{"formula": "orthorhombic Ba₂TaAs₃", "sg": "Cmcm, No. 63", "case": "(100) facet, 19.2 Å thick film", "xc": "r²SCAN", "mean nearest-neighbour distance [Å]": 2.788, "distance between the top and bottom atomic planes of the slab [Å]": 17.01, "minimum interatomic distance [Å]": 2.460}
{"formula": "BaNiSi", "case": "film with its surfaces parallel to the (001) planes, film thickness ~8 Å, plane indexed on the ordered lattice, Ge replacing the outermost Si atoms", "xc": "GGA-PBEsol", "mean nearest-neighbour distance [Å]": 2.546, "thickness between the outermost atoms [Å]": 6.454, "d_NN between a substituted site and the rest of the film [Å]": 2.255}
{"formula": "rhombohedral Ni₂Cu₄Al", "sg": "R3m, No. 160", "case": "(11-20) facet, 3.8 Å thick film", "xc": "r²SCAN", "mean nearest-neighbour distance [Å]": 2.398, "distance between the top and bottom atomic planes of the slab [Å]": 2.969, "minimum interatomic distance [Å]": 2.228}
{"formula": "orthorhombic Cs₂AgCuO₄", "sg": "Amm2, No. 38", "case": "(010) facet, 10.4 Å thick film", "xc": "HSE", "mean nearest-neighbour distance [Å]": 2.107, "distance between the top and bottom atomic planes of the slab [Å]": 8.073, "minimum interatomic distance [Å]": 1.820}